Computed values

Co5Pt in Amm2, orthorhombic was studied in r²SCAN, where its enthalpy of formation equals -0.01 eV per atom.
Y6Ni2Cu in Immm, orthorhombic was studied in r²SCAN, where its enthalpy of formation equals -0.20 eV per atom.